Computed values

r²SCAN predicts that L10 VPt has an average second-order on-site IFC of V atoms of 146 N/m and an average second-order on-site IFC of Pt atoms of 212 N/m.

r²SCAN predicts that eulytite-type bismuth germanate has an average second-order on-site IFC of Bi atoms of 216 N/m, an average second-order on-site IFC of Ge atoms of 565 N/m and an average second-order on-site IFC of O atoms of 223 N/m.

r²SCAN gives Zn3GaAlSe6 in R3 an average second-order on-site IFC of Zn atoms of 100 N/m, an average second-order on-site IFC of Ga atoms of 154 N/m, an average second-order on-site IFC of Al atoms of 165 N/m and an average second-order on-site IFC of Se atoms of 135 N/m.

r2SCAN+U predicts that NaTlNiF6 in P-31c has an average second-order on-site IFC of Na atoms of 49 N/m, an average second-order on-site IFC of Tl atoms of 296 N/m, an average second-order on-site IFC of Ni atoms of 243 N/m and an average second-order on-site IFC of F atoms of 104 N/m.

r2SCAN+rVV10 predicts that monoclinic europium(II) iodide has an average second-order on-site IFC of Eu atoms of 58 N/m and an average second-order on-site IFC of I atoms of 46 N/m.

r²SCAN gives chalcopyrite NaPN2 in I-42d an average second-order on-site IFC of Na atoms of 69 N/m, an average second-order on-site IFC of P atoms of 743 N/m and an average second-order on-site IFC of N atoms of 416 N/m.

r2SCAN+rVV10 gives Sr4SbAsO in I4mm an average second-order on-site IFC of Sr atoms of 79 N/m, an average second-order on-site IFC of Sb atoms of 70 N/m, an average second-order on-site IFC of As atoms of 65 N/m and an average second-order on-site IFC of O atoms of 107 N/m.

r²SCAN gives Ba3PdAl10O20 in C2/m an average second-order on-site IFC of Ba atoms of 102 N/m, an average second-order on-site IFC of Pd atoms of 735 N/m, an average second-order on-site IFC of Al atoms of 417 N/m and an average second-order on-site IFC of O atoms of 275 N/m.

r2SCAN+rVV10 predicts that MnPtSe4 in C2/m has an average second-order on-site IFC of Mn atoms of 159 N/m, an average second-order on-site IFC of Pt atoms of 272 N/m and an average second-order on-site IFC of Se atoms of 128 N/m.

r²SCAN predicts that Mn7Pd9 in I4/mmm has an average second-order on-site IFC of Mn atoms of 110 N/m and an average second-order on-site IFC of Pd atoms of 129 N/m.

r2SCAN+rVV10 predicts that Bi2MgF12 in P-1 has an average second-order on-site IFC of Bi atoms of 643 N/m, an average second-order on-site IFC of Mg atoms of 171 N/m and an average second-order on-site IFC of F atoms of 137 N/m.

r²SCAN predicts that K2EuF6 in Immm has an average second-order on-site IFC of K atoms of 50 N/m, an average second-order on-site IFC of Eu atoms of 278 N/m and an average second-order on-site IFC of F atoms of 77 N/m.

r²SCAN gives palladium sulfate in P42/m an average second-order on-site IFC of Pd atoms of 331 N/m, an average second-order on-site IFC of S atoms of 1120 N/m and an average second-order on-site IFC of O atoms of 374 N/m.

r²SCAN gives picromerite (K2Mg(SO4)2·6H2O) an average second-order on-site IFC of K atoms of 32 N/m, an average second-order on-site IFC of Mg atoms of 192 N/m, an average second-order on-site IFC of H atoms of 259 N/m, an average second-order on-site IFC of S atoms of 1229 N/m and an average second-order on-site IFC of O atoms of 440 N/m.

r²SCAN gives BaZrTeO6 in P-31c an average second-order on-site IFC of Ba atoms of 79 N/m, an average second-order on-site IFC of Zr atoms of 370 N/m, an average second-order on-site IFC of Te atoms of 737 N/m and an average second-order on-site IFC of O atoms of 215 N/m.

r²SCAN predicts that LaYCu2O2Se2 in P4mm has an average second-order on-site IFC of La atoms of 195 N/m, an average second-order on-site IFC of Y atoms of 176 N/m, an average second-order on-site IFC of Cu atoms of 35 N/m, an average second-order on-site IFC of O atoms of 161 N/m and an average second-order on-site IFC of Se atoms of 102 N/m.

r²SCAN gives sodium chlorate in P213 an average second-order on-site IFC of Na atoms of 43 N/m, an average second-order on-site IFC of Cl atoms of 814 N/m and an average second-order on-site IFC of O atoms of 273 N/m.

r2SCAN+rVV10 gives SnS in P212121 an average second-order on-site IFC of Sn atoms of 85 N/m and an average second-order on-site IFC of S atoms of 91 N/m.

r2SCAN+rVV10 gives ZrSe2S in P21/m an average second-order on-site IFC of Zr atoms of 202 N/m, an average second-order on-site IFC of Se atoms of 126 N/m and an average second-order on-site IFC of S atoms of 132 N/m.

r²SCAN predicts that TlFe2S3 in P21/m has an average second-order on-site IFC of Tl atoms of 13 N/m, an average second-order on-site IFC of Fe atoms of 188 N/m and an average second-order on-site IFC of S atoms of 125 N/m.

r²SCAN gives LaTa(PO4)2(SO4) in Cc an average second-order on-site IFC of La atoms of 234 N/m, an average second-order on-site IFC of Ta atoms of 572 N/m, an average second-order on-site IFC of P atoms of 1005 N/m, an average second-order on-site IFC of S atoms of 1248 N/m and an average second-order on-site IFC of O atoms of 358 N/m.

r2SCAN+U predicts that NaFe2(HPO4)(PO4) in P-1 has an average second-order on-site IFC of Na atoms of 43 N/m, an average second-order on-site IFC of Fe atoms of 180 N/m, an average second-order on-site IFC of H atoms of 205 N/m, an average second-order on-site IFC of P atoms of 1016 N/m and an average second-order on-site IFC of O atoms of 357 N/m.

r2SCAN+U predicts that Li6CoO4 in P42/nmc has an average second-order on-site IFC of Li atoms of 92 N/m, an average second-order on-site IFC of Co atoms of 203 N/m and an average second-order on-site IFC of O atoms of 164 N/m.

r2SCAN+rVV10 predicts that MnPS3 in C2/m has an average second-order on-site IFC of Mn atoms of 68 N/m, an average second-order on-site IFC of P atoms of 380 N/m and an average second-order on-site IFC of S atoms of 153 N/m.